HSE06 gives Bi6O6TeBr4 (R-3m) a net magnetization of 0.00 μ_B/atom.
r²SCAN predicts that Tl2AgBrCl2 (Cmmm) has a net magnetization of 0.00 μ_B/atom.
r²SCAN gives Ti3C2Se (P-3m1) a net magnetization of 0.00 μ_B/atom.
r2SCAN+rVV10 gives Tl4RaSe7 (Pmn21) a net magnetization of 0.00 μ_B/atom.
r²SCAN predicts that SrZnSnBi (I4/mmm) has a net magnetization of 0.00 μ_B/atom.
r²SCAN predicts that Cs2Rb8Cr11Te16 (Cm) (remark: the magnetic order is undecided) has a net magnetization of 0.11 μ_B/atom.
HSE06 gives tin monoselenide (R3m) a net magnetization of 0.00 μ_B/atom.
r²SCAN predicts that YBiO4 (P2/c) has a net magnetization of 0.00 μ_B/atom.
r²SCAN predicts that cubic niobium nitride has a net magnetization of 0.00 μ_B/atom.
r2SCAN+rVV10 gives SiNF7 (R3m) a net magnetization of 0.00 μ_B/atom.
r²SCAN gives Co3RhSn3Ge3Te6 (R3) a net magnetization of 0.00 μ_B/atom.
r2SCAN+U gives GeV2O6 (P-1) (remark: the magnetic order is undecided) a net magnetization of 0.22 μ_B/atom.
r2SCAN+rVV10 gives Ba3NTe (P63/mmc) (remark: the magnetic order is undecided) a net magnetization of 0.06 μ_B/atom.
r2SCAN+U predicts that Cr2TcO6 (P42/mnm) has a net magnetization of 0.78 μ_B/atom.
r²SCAN gives fluorite-type CuAl2 (Fm-3m) a net magnetization of 0.00 μ_B/atom.
r²SCAN predicts that Fe8Sn (R-3) has a net magnetization of 2.32 μ_B/atom.